Computed values

Compound  Space group  Case  Functional  Result
HgZn4S2Te3  R3m  -  MACE-MPA-0 (machine-learned potential)  elastic constant C44 15.39 GPa; isotropic Poisson ratio (VRH) 0.320; isotropic aggregate VP 3.431 km s⁻¹; polycrystalline shear wave velocity 1.767 km s⁻¹; Debye temperature from elastic constants 196.1 K
GaSeF  P2_1/m  -  rVV10  average volume per atom 21.1 Å³/atom
HgZn3S2Te2  P3m1  -  PBEsol  Voigt–Reuss–Hill shear modulus 20.19 GPa; Young's modulus (Voigt–Reuss–Hill average) 53.93 GPa; elastic constant C11 79.31 GPa; elastic constant C12 40.61 GPa; elastic constant C13 36.10 GPa; elastic constant C33 112.0 GPa
RbCd4P2As  R-3m  (0001) in-plane biaxial strain of +1.5%  HSE06  theoretical bandgap 0.46 eV